First-principles data

* adjacent Fe-on-W and O-on-Se substitution pair in suspended monolayer 2H-WSe₂: HSE06 (remark: such sites, shapes and spins missed their lab check) dNN(Fe–O), q = +1 2.17 angstrom, net atomic charge of Fe from Bader analysis, charge state +1 0.96 e, dNN(O–W), q = +1 2.00 angstrom, net atomic charge of O from Bader analysis, charge state +1 -1.16 e, dNN(Fe–O), q = 0 2.12 angstrom, net atomic charge of Fe from Bader analysis, charge state 0 1.11 e
* one H guest atom on suspended monolayer graphene with a V2 vacancy in which the 4 rim carbons are replaced by N: HSE06-D3(BJ) on r2SCAN+rVV10 geometries (remark: barely checked against measurements) energy required to remove the atom from its most stable site to the free-atom state 3.92 eV, deepest-site energy referenced to half the gas-phase H₂ energy, negative if favorable -1.66 eV, energy relative to an adatom on the pristine sheet, at its deepest site -3.14 eV
* Ge(001) surface with a 2×1 surface unit cell and H termination, reaction GeH3SiH3(g) + H* → GeH3* + SiH4(g) (exchange with a surface group; the molecule's Ge atom gives one of its own H atoms to the leaving group, and takes the surface's) at a surface Ge atom, surface cell area 2.56 nm²: HSE06-D3(BJ)//r2SCAN+rVV10 (remark: not checked against measurements) binding energy before reaction (negative if bound) -0.57 eV, overall reaction energy, from separated reactants to separated products -0.49 eV, energy of the adsorbed products relative to the separated reactants, before desorption -0.82 eV, desorption energy of the gaseous product 0.33 eV
* zircon-type ZrSiO₄, N–P defect pair (NO–PSi), charge 0, Cs symmetry, atom: the defect's N, with 1 P, 2 Zr and 2 O as neighbours: r2SCAN on-site force constant along the stiffest axis (all other atoms fixed) 56.4 eV/Å², self-force constant along the middle principal axis with the rest of the lattice frozen 15.9 eV/Å², self-force constant along the softest principal axis with the rest of the lattice frozen 7.16 eV/Å²